First-principles data

At the r²SCAN-L level, tetragonal Mg4RhCu (space group P4/mmm) shows an electronic density of states near the Fermi level (within about 0.2 eV) of 0.290 states/eV per atom.
According to rSCAN, ScNi5 (space group F-43m) (-0.8% biaxial strain in the (111) plane) has an electronic density of states near the Fermi level (within about 0.2 eV) of 1.296 states/eV per atom.
According to DFT-HSE06, VWTaRu (space group F-43m) has an electronic density of states near the Fermi level (within about 0.2 eV) of 0.378 states/eV per atom.
At the AM05 level, tetragonal VAgZn2 (space group P4/mmm) shows an electronic density of states near the Fermi level (within about 0.2 eV) of 0.575 states/eV per atom and an average band velocity magnitude at EF of 4.131 10⁵ m/s.
According to DFT (LDA), tetragonal LaSc2Mg3 (space group P4/mmm) has an electronic density of states near the Fermi level (within about 0.2 eV) of 0.957 states/eV per atom.
At the DFT-r2SCAN level, tetragonal WPtRh (space group P4/nmm) shows an electronic density of states near the Fermi level (within about 0.2 eV) of 1.039 states/eV per atom.
According to DFT-PBEsol, Zr2Ni2Ga (space group Cmmm) has an electronic density of states near the Fermi level (within about 0.2 eV) of 0.788 states/eV per atom, a modulus of rigidity (Hill average) of 52.33 GPa, a Hill-averaged Young's modulus of 138.5 GPa, a direction-averaged ωp of 4.559 eV, a direction-averaged ρλ of 9.579 10⁻¹⁶ Ω m² and a Poisson's ratio (Hill) of 0.323.
At the DFT-r2SCAN level, Nb5Mo (space group Cmmm) (-3.6% uniaxial strain along [010], other dimensions held) shows an electronic density of states near the Fermi level (within about 0.2 eV) of 1.135 states/eV per atom, a strain energy of 15.43 meV/atom and a uniaxial stress (tension positive) of -8.311 GPa.
At the DFT-HSE06 level, rhombohedral SrAgZnGa (space group R3m) shows an electronic density of states near the Fermi level (within about 0.2 eV) of 0.420 states/eV per atom and an average band velocity magnitude at EF of 6.534 10⁵ m/s.
According to DFT (LDA), orthorhombic TiCuB (space group Cmcm) (-1.5% biaxial strain in the (001) plane) has an electronic density of states near the Fermi level (within about 0.2 eV) of 0.354 states/eV per atom, a strain energy of 6.185 meV/atom and an average of the two in-plane principal stresses (tension taken as positive) of -6.559 GPa.
According to rev-vdW-DF2, tetragonal Zr4NiPd (space group P4/mmm) has an electronic density of states near the Fermi level (within about 0.2 eV) of 0.850 states/eV per atom.
According to DFT (LDA), HfZnGa2 (space group P4/mmm) (on the lattice of TiZnGa2) has an electronic density of states near the Fermi level (within about 0.2 eV) of 0.245 states/eV per atom and an average band velocity magnitude at EF of 8.917 10⁵ m/s.
At the DFT-PBEsol level, orthorhombic AuAg3In2 (space group Amm2) shows an electronic density of states near the Fermi level (within about 0.2 eV) of 0.289 states/eV per atom, a modulus of rigidity (Hill average) of 19.69 GPa, a Hill-averaged Young's modulus of 55.42 GPa, a direction-averaged ωp of 7.771 eV, a direction-averaged ρλ of 10.03 10⁻¹⁶ Ω m² and a Poisson's ratio (Hill) of 0.407.
According to DFT-PBEsol, hexagonal TiIrGe (space group P-6m2) (-1.5% uniaxial strain along [0001]) has an electronic density of states near the Fermi level (within about 0.2 eV) of 0.612 states/eV per atom, an average band velocity magnitude at EF of 4.597 10⁵ m/s, a strain energy of 3.626 meV/atom and a uniaxial stress (tension positive) of -5.637 GPa.
At the AM05 level, CaHg (space group Cmcm) (on the lattice of CaZn) shows an electronic density of states near the Fermi level (within about 0.2 eV) of 0.756 states/eV per atom and an average band velocity magnitude at EF of 4.529 10⁵ m/s.
According to DFT-r2SCAN, tetragonal Nb3IrPt2 (space group P4/mmm) has an electronic density of states near the Fermi level (within about 0.2 eV) of 0.629 states/eV per atom, a direction-averaged ωp of 6.298 eV, a Drude plasma frequency for light polarized in the basal plane of 6.946 eV, a c-axis Drude plasma frequency of 4.743 eV, a direction-averaged ρλ of 8.200 10⁻¹⁶ Ω m² and a product of resistivity and electron mean free path in the ab plane of 6.652 10⁻¹⁶ Ω m².